First-principles data

DFT-r2SCAN run on Ir4Sb3AsTe4 (space group P1) finished: energy of mixing from IrAsTe and IrSbTe in the Pca21 structure = 18.43 meV/atom